Na₃VTe₄ in R3m, #160
functional: BEEF-vdW
B0: 20 GPa

PdCu2Ag in P4/mmm
functional: HSE12s
B0: 118 GPa

La₃RhS₂ in I4/mmm, #139
functional: PET-OMat-S (machine-learned potential)
B0: 73 GPa

Ta₇Si in I4/mmm, #139
functional: MACE-MPA-0 (machine-learned potential)
B0: 206 GPa

Zr₄HfVN₆ in C2/m, #12
functional: PET-OMat-S (machine-learned potential)
B0: 145 GPa

NaCl-type gallium(III) phosphide
functional: DFT-r2SCAN
B0: 99 GPa
expt.: GaP (zincblende, F-43m): bulk modulus = 88.2 GPa (ultrasonic)

Mg2ScMoO6 in C2/m
functional: MACE-MPA-0 (machine-learned potential)
B0: 157 GPa

ordered SrSe₀.₈Te₀.₂ in I4/m, #87
functional: DFT-PBEsol
B0: 43 GPa